N on Si's site with added H near the interface of nitrided SiO2 on 4H-SiC(11-20), interface 1, 2.3 Å inside the 4H-SiC by HISS (remark: one site in one model; includes a wider rearrangement of the stack; the passivant doesn't stay bonded at the defect; not checked against measurements) → passivation energy E_pass vs. H2 molecules at E_F = E_v + E_g/2 of 4H-SiC (exothermic if negative) -0.91 eV
S on N's site with added H near the interface of Al2O3 on GaN(0001), in the GaN, 4.1 Å away from interface 1 with Al2O3, gallium face (0001) by HISS (remark: one site in one model; its depth differs with its charge; not checked against measurements) → E_pass (vs. H2 molecules, E_F at GaN midgap, exothermic if negative) 0.26 eV
H-decorated N_Si near the interface of SiO2 on Si(001), interface model 2, 3.1 Å from interface 1 on the Si side by HISS (remark: one site in one model; not checked against measurements) → passivation energy relative to H2 molecules (negative if exothermic) with the Fermi level at Si midgap -0.93 eV
P_Si–H complex near the Si(001)/Si4O5N2 interface, 1.0 Å from interface 1 on the Si side by HSE06 (remark: one site in one model; not checked against measurements) → passivation energy relative to H2 molecules (negative if exothermic) with the Fermi level at Si midgap -0.14 eV
an O vacancy with added 2 H near the interface of amorphous SiO2 on amorphous InGaZnO4 (model 2), 3.2 Å into the amorphous InGaZnO4 from interface 1 by r2SCAN (remark: one site in one model; the defect moves or rebonds away from this site; a lower state of another sort isn't counted; an unsure charge correction; a lower structure may be missing; the passivant doesn't stay bonded at the defect; not checked against measurements) → ΔE_pass relative to H2 molecules, E_F at mid-gap of a-InGaZnO4 (negative = exothermic) -2.57 eV
Si dangling bond (backed by three Si) with added H near the interface of HfO2/SiO2 on Si(001), interface 4 (lower Si(001) face in contact with SiO2), 0.7 Å into the Si by HSE06 (remark: one site in one model; a lower structure may be missing; this method missed its lab check) → passivation energy relative to H2 molecules (negative if exothermic) with the Fermi level at Si midgap -1.03 eV
V_Si(H)_2 defect near the interface of a SiO2 overlayer on Si-strained Si0.75Ge0.25(001), located in Si0.75Ge0.25, interface 1 at a distance of 3.5 Å by r2SCAN (remark: one site in one model; a nearby site is lower; a lower state of another sort isn't counted; includes a wider rearrangement of the stack; not checked against measurements) → E_pass (vs. H2 molecules, E_F at Si0.75Ge0.25 midgap, exothermic if negative) -1.41 eV
N vacancy with added H near the interface of Si3N4 on the polar faces of GaN, amorphous Si3N4 on GaN(0001) (Ga face), interface no. 1, 1.5 Å from the interface into the Si3N4 by HSE06 (remark: one site in one model; the defect moves or rebonds away from this site; the passivant doesn't stay bonded at the defect; not checked against measurements) → E_pass (vs. H2 molecules, E_F at GaN midgap, exothermic if negative) -0.58 eV